DFT results

GeH⁺ + SiH3 + 2e⁻ channel in electron ionization of gas-phase GeH(SiH3)
functional: B2GP-PLYP-D3(BJ)//ωB97X-D3(BJ)
remark: not checked against measurements
thermodynamic threshold (T = 0 K): 10.15 eV